Crystal; Space group; System; Theory; Remark; ⁹¹Zr anisotropic hyperfine coupling constant b (A∥ = a + 2b) [MHz]
monoclinic ZrO2; P21/c; La on Zr's site next to a vacancy of O, charge -2, spin 1/2, on the O site with 3 Zr at a mean 2.09 Å, about C1 symmetry, nucleus: Zr with 6 O at 2.05 to 2.35 Å, 3.31 Å from the atom with the most spin; PBEsol on HSE06 geometries; "hardly checked against measurements for such a metal; the orbital term is left out, and may be large; the isotropic part lacks core polarization"; 2.60
ordered Hf0.5Zr0.5O2; Pc, no. 7; defect pair of substitutional Y on the Hf site and substitutional Sr on the Hf site, polar orthorhombic phase, Hf and Zr in alternate (001) planes, charge 0, spin 1/2, about C1 symmetry, nucleus: Zr with 7 O at 2.06 to 2.23 Å, 2.13 Å from the atom with the most spin; DD-PBE0 on HSE06 geometries; "a lower, rearranged state exists; the isotropic part lacks core polarization"; -0.45